At the r2SCAN+rVV10 level, a (11-20)-oriented surface of La2NiTiO6 [R-3, no. 148] (11.1 Å film) (remark: not the ground state) shows a net moment of 0.20 μB/atom.
According to DFT-PBEsol, CsRbNp2Cu2S6 [Amm2, no. 38] has a net moment of 0.50 μB/atom.
According to DFT-r2SCAN, a (100)-oriented surface of Mn3Fe4 [I4mm, no. 107] (4.9 Å film) has a net moment of 2.94 μB/atom.
At the DFT-PBEsol level, Fe13Ge3 [Pm-3m] shows a net moment of 1.56 μB/atom.
At the DFT-r2SCAN level, CdFeGe2O6 [C2/c] shows a net moment of 0.41 μB/atom.
At the DFT-r2SCAN level, HNiOCl [P63mc, no. 186] shows a net moment of 0.50 μB/atom.
According to DFT (LDA), a sheet of Mn2SnS6 [C2/m, no. 12] (1 layer) has a net moment of 0.67 μB/atom.
According to DFT-PBEsol, the (100) surface of TaNb2CrN2 [P4/nmm] (7.6 Å film) (remark: doubtful) has a net moment of 0.10 μB/atom.
At the DFT-HSE06 level, FeCoTe4 [P2/m, no. 10] shows a net moment of 0.33 μB/atom.
At the DFT-PBEsol level, Sr2MgRhO6 [I4/m, no. 87] (remark: not the ground state) shows a net moment of 0.22 μB/atom.
According to DFT-r2SCAN, a (100)-oriented surface of Co4Pt3 [I4/mmm, no. 139] (6.6 Å film) has a net moment of 1.33 μB/atom.
According to DFT-r2SCAN, CaCu3Si2Ge2O12 [C2/m, no. 12] has a net moment of 0.15 μB/atom.